Computed values

DFT (r2SCAN) predicts that one helium atom captured by a single vacancy in Ta [Im-3m] (vacancies in equilibrium, under 1 bar of He, if no compound forms) (remark: not checked against measurements) has a log₁₀ solubility of He (He/host atomic ratio) at 100 °C of -72.7, a log₁₀ solubility of He (He/host atomic ratio) at 400 °C of -42.7 and a log₁₀ solubility of He (He/host atomic ratio) at 800 °C of -28.7.